the reaction Rh(acac)(cod)* → Rh(acac)* + cod* on Rh(211) (acac: acetylacetonate, cod: 1,5-cyclooctadiene) was studied in rev-vdW-DF2 (remark: this method missed its lab check; only an estimate, as no saddle converged), where its forward activation barrier from the adsorbed reactant equals 1.26 eV and its ETS − E(gas-phase reactant) equals -1.68 eV. Within optB88-vdW//rev-vdW-DF2, the decomposition of chemisorbed or physisorbed AlH3 to surface-bound AlH2 and H on Al/Co-terminated CoAl(110) (remark: the same calculation in rev-vdW-DF2 missed its lab check) is found to have a forward activation barrier from the adsorbed reactant of 0.02 eV and an ETS − E(gas-phase reactant) of -3.41 eV. Within r2SCAN+rVV10//rev-vdW-DF2, the reaction CH3Br* → CH3* + Br* on Al/Sc-terminated Al3Sc(111) (remark: the same calculation in rev-vdW-DF2 missed its lab check) is found to have a forward activation barrier from the adsorbed reactant of 0.31 eV and an ETS − E(gas-phase reactant) of -0.37 eV. Within rev-vdW-DF2, the reaction CH3OH* → CH2OH* + H* on Mo/N-terminated β-Mo2N(001) (remark: this method missed its lab check) is found to have a forward activation barrier from the adsorbed reactant of 0.81 eV and an ETS − E(gas-phase reactant) of -0.18 eV. Within RPBE//rev-vdW-DF2, the loss of iodine from SiI2N(C(CH3)(NCH3))(CH3)* to form SiIN(C(CH3)(NCH3))(CH3)* and I* on the Si-terminated (111) facet of CoSi2 is found to have a forward activation barrier from the adsorbed reactant of 0.20 eV. Si2Cl6* → 2 SiCl3* on Si-terminated TaSi2(10-12) was studied in optB88-vdW//rev-vdW-DF2 (remark: the same calculation in rev-vdW-DF2 missed its lab check; a lower path, on which other bonds change too, may exist; DFT didn't follow the whole path), where its forward activation barrier from the adsorbed reactant equals 0.66 eV and its ETS − E(gas-phase reactant) equals -0.01 eV. Within RPBE//rev-vdW-DF2, ring-opening reaction of cyclo[CCCH2CH2CCCH2CH]* to adsorbed CCH2CH2CCCH2CHC over Ru(0001) is found to have a forward activation barrier from the adsorbed reactant of 0.41 eV. Within optB88-vdW//rev-vdW-DF2, the reaction MoCp(CO)2(NO)* → Mo(cyclo[CCHCHCHCH])(CO)2(NO)* + H* on Mo(321) (remark: the same calculation in rev-vdW-DF2 missed its lab check; it probably has a faster way to split) is found to have a forward activation barrier from the adsorbed reactant of 1.32 eV and an ETS − E(gas-phase reactant) of -4.75 eV.